Calculations on thermal ALD growth of molybdenum on the Mo(321) surface from sequential pulses of Mo((CH3)3CN)2(N(CH3)2)2 and then Al(CH3)3 (doses: 10 Pa for 2 s then 100 Pa for 10 s, with 5 s purges) with a mean-field microkinetic model on RPBE//rev-vdW-DF2 (worse than guessing on published processes) (remark: this model missed its lab check; every site acts as a step edge in the model; the model has no sink for the precursor's carbon, so any that stays limits growth; saturation is unsure, as dense layers rebuild the surface; no growth of Mo, with solid C favoured; that may be false, as this functional puts deposition too far uphill) yield a net Mo growth per cycle (100 °C) of 0.00 atoms/nm² and a net Mo growth per cycle (200 °C) of 0.00 atoms/nm².